DFT results

r2SCAN+rVV10//rev-vdW-DF2 predicts that atomic Si adsorbed on Al-terminated θ-CuAl2(001) (remark: the same calculation in rev-vdW-DF2 missed its lab check) has a formation energy (against SiH4(g) and H2(g)) of -0.39 eV.